When the gas-phase reaction SiMe3(NMe2) + HF → SiMe3F + HNMe2 is calculated with transition-state theory on ωB97M-V//PBE0-D3(BJ) (remark: not checked against measurements; the barrier from the reactants' complex may be much higher), the log10 of the rate per molecule in s⁻¹ under 100 Pa of the co-reactant (200 °C) is 0.7, the log10 of the rate per molecule in s⁻¹ under 100 Pa of the co-reactant (300 °C) is 0.9 and the log10 of the rate per molecule in s⁻¹ under 100 Pa of the co-reactant (400 °C) is 1.0.

We ran transition-state theory on ωB97M(2)//PBE0-D3(BJ) on the gas-phase reaction Mo(Me-amd)3 + NH3 → Mo(NH2)(Me-amd)2 + HMe-amd (Me-amd: N,N'-dimethylacetamidinato) (remark: not checked against measurements; the saddle lies below the separated products; a ground state's spin is unsure; the reactants first form a complex; the barrier from the reactants' complex may be much higher) and found that its log10 of the rate per molecule in s⁻¹ under 100 Pa of the co-reactant (200 °C) is -2.4, its log10 of the rate per molecule in s⁻¹ under 100 Pa of the co-reactant (300 °C) is -0.3 and its log10 of the rate per molecule in s⁻¹ under 100 Pa of the co-reactant (400 °C) is 1.2.